Calculated properties

MgCo2MnO6 (space group R3) by r2SCAN+U => maximum local magnetic moment 2.71 μB, μ_0M_s 0.39 T, ferromagnetic stabilization energy relative to the lowest competing magnetic order 4 meV per magnetic atom
Zr6NbS8 (space group Fm-3m) by r2SCAN (remark: the magnetic order is undecided) => maximum local magnetic moment 0.44 μB, μ_0M_s 0.01 T, Fermi-level spin polarization magnitude 12 %
Co3PtGa4 (space group P4/mmm) by r2SCAN => maximum local magnetic moment 1.22 μB, μ_0M_s 0.04 T, Fermi-level spin polarization magnitude 11 %, ferromagnetic stabilization energy relative to the lowest competing magnetic order -10 meV per magnetic atom
Mn2Co4GeSi (space group Amm2) by r2SCAN => maximum local magnetic moment 3.20 μB, μ_0M_s 1.30 T, Fermi-level spin polarization magnitude 85 %, ferromagnetic stabilization energy relative to the lowest competing magnetic order 100 meV per magnetic atom